DFT results

Zr2PtS2Se4 (P3m1) / LDA (remark: doubtful: the gap is so narrow that the bands may be crossed or inverted) / calculated band gap 0.08 eV
ZrPt2 (Immm), on the lattice of NbPt2 / HSEsol / calculated band gap 0.00 eV
Mg2CdTe2Se (Cmc21) / HSE06 / calculated band gap 2.69 eV
Cu2InGaS4 (I-4), on the lattice of Cu2InGaSe4 / HSE06 / calculated band gap 1.19 eV
Ba2Cu3Al (Cm) / HSE06 / calculated band gap 0.00 eV
SO3 (P21/c) / rVV10 / calculated band gap 4.74 eV
In7Al (P-6m2) / HISS+SOC / calculated band gap 0.00 eV
BaHSCl (P63mc) / HSE06 / calculated band gap 4.94 eV